| Compound | Symmetry | System | Functional | Remark | Result |
|---|---|---|---|---|---|
| NaNdS2 | R-3m | (10-17) slab | r2SCAN+rVV10 | - | surface energy γ 0.6 J m⁻² |
| Ag15CuBe8Ge8O32 | I-4 | - | hybrid DFT (HSE06) | - | calculated Eg (with SOC) 1.18 eV |
| CsCdHfPSe2 | Cmcm | - | DD-r2SCANH with spin-orbit coupling | - | calculated energy band gap 1.1 eV |
| K15MgIn15SnO32 | Cm | - | r2SCANh | - | calculated Eg (with SOC) 3.14 eV; density ρ 5.35 g/cm^3; energy above the convex hull of competing phases 29 meV per atom |
| Mn2CoAs3 | R-3m | - | DFT (r2SCAN) | - | density ρ 6.68 g/cm^3; energy above the convex hull of competing phases 28 meV per atom; E_coh 3.65 eV atom⁻¹; total density of states (TDOS) at EF 0.29 per eV per atom |
| CaHf3O7 | R-3m | (10-11) surface | DFT (r2SCAN) | - | ionisation energy 6.3 eV |
| HgAu2SiTe4 | P-4 | - | r2SCAN+rVV10 | - | bulk modulus B0 29 GPa |
| Ba3ZnRuIrO9 | P-3m1 | - | r2SCAN+rVV10 | - | magnetization M 0.0 μB/atom |
| ScHf2N3 | P-3m1 | (10-12) slab | DFT (r2SCAN) | on (10−12), with the saddle 0.48 eV below the gas | r2SCAN H2O(g) dissociative chemisorption barrier 0.00 eV |
| ZrCu2As2 | Pnma | - | r2SCAN+rVV10 | - | density ρ 7.39 g/cm^3; energy above the convex hull of competing phases 122 meV per atom; E_coh 4.54 eV atom⁻¹; total density of states (TDOS) at EF 0.09 per eV per atom |
| Rh5Ge3 | Pbam | (100) slab | DFT (r2SCAN) | on (100), nearest to Rh | r2SCAN final-state (FS) energy of CH4 split into neighbouring adsorbates 0.30 eV |
| SrCa2Ru2Al2B | P4/mmm | - | DFT (r2SCAN) | - | magnetization M 0.0 μB/atom |
| BiMg2GaO6 | R3 | - | hybrid DFT (HSE06) | - | formation energy per atom -1.9 eV atom⁻¹ |
| DyAl2Si2 | P-3m1 | - | r2SCAN+rVV10 | - | formation energy per atom -0.4 eV atom⁻¹ |
| CaPb2O2Br2 | C2/m | - | DFT (r2SCAN) | - | elastic shear modulus 12 GPa; elastic modulus (E) 31 GPa |
| AcS | Fm-3m | spin polarisation off | DFT (r2SCAN) | - | formation energy per atom -2.3 eV atom⁻¹ |
| CsLa3Te4 | R-3m | (01-18) slab | r2SCAN+rVV10 | - | E_vac − EF 2.8 eV |
| Li5Ba6Cu5CdGe4Si2S24 | P1 | P atom occupying a S lattice site | r2SCAN, against HSE06's band edges | - | acceptor CTL w.r.t. VBM 1.06 eV; deepest defect energy level (above the VBM or below the CBM, whichever is closer) 1.06 eV; classical carrier capture barrier ΔEb 2.28 eV |
| SnGeTeS | R3m | - | DFT (r2SCAN) | - | magnetization M 0.0 μB/atom |
| Zn2Ge2Te5 | P-3m1 | (01-11) slab | r2SCAN+rVV10 | - | surface energy γ 0.3 J m⁻² |
| Li2ScHfN3 | P21/c | - | DFT (r2SCAN) | - | atomic volume 10 Å^3/atom |
| Sr2ThSi4O12 | P4/nbm | (001) slab | DFT (PBEsol) | - | surface energy γ 1.3 J m⁻² |
| Pb2SF2 | I4/mmm | - | r2SCAN+rVV10 | - | density ρ 8.34 g/cm^3; E_coh 3.95 eV atom⁻¹ |
| BeIn2SiS4 | P2/c | - | DFT (r2SCAN) | - | atomic volume 24 Å^3/atom |
| Ti3CrC4 | P63/mmc | (10-10) slab | DFT (r2SCAN) | - | surface energy γ 2.4 J m⁻² |
| SrCa2(OH)F5 | R-3m | - | DFT (r2SCAN) | - | atomic volume 14 Å^3/atom |
| Ti4Au4C3 | R-3m | - | DFT (r2SCAN) | - | magnetization M 0.0 μB/atom |
| YCuSe2 | P3m1 | - | DFT (r2SCAN) | - | atomic volume 23 Å^3/atom |
| GaHf2AsSeS | P-4m2 | - | DFT (r2SCAN) | - | formation energy per atom -1.2 eV atom⁻¹ |
| NaSr3AlSb2Se2 | P2/m | - | DFT (r2SCAN) | - | bulk modulus B0 39 GPa |
| TiPt6Sn | P4/mmm | - | DFT (r2SCAN) | - | magnetization M 0.0 μB/atom |
| Ba2LaAlO5 | Fmmm | - | r2SCAN+rVV10 | - | formation energy per atom -3.3 eV atom⁻¹ |